near-interfacial O_i defect in an a-Al$_{2}$O$_{3}$/a-InGaZnO$_{4}$ stack, within amorphous InGaZnO$_{4}$, 0.5 Å off interface 1, attached to 1 O in charge state q = +2, to 2 Ga and 1 Zn in charge state q = -2; HISS (remark: one site in one model; a metastable level in HSE06; includes a wider rearrangement of the stack; the defect moves or rebonds away from this site; not converged with the cell's size; the same calculation in HSE06 missed its lab check); +1/-2 trap level above the valence band edge of amorphous InGaZnO$_{4}$: 1.96 eV; -1/-2 trap level above the valence band edge of amorphous InGaZnO$_{4}$: 1.65 eV
C on O's site near the interface of amorphous SiO2 on amorphous InGaZnO4 (model 2), 2.0 Å into the amorphous InGaZnO4 from interface 1; HISS (remark: one site in one model; a metastable level in HSE06; the glass itself may hold the carrier; a nearby site is lower; a lower state of another sort isn't counted; includes a wider rearrangement of the stack; an unsure charge correction; the same calculation in HSE06 missed its lab check); +3/+2 trap level above the valence band edge of amorphous InGaZnO$_{4}$: 3.30 eV